DFT results

## Ta₈In₂SnPbC₄ [Imm2, orthorhombic]
r²SCAN+rVV10 results
electronic DOS in a window of about ±0.4 eV centered on the Fermi energy: 0.430 states/eV per atom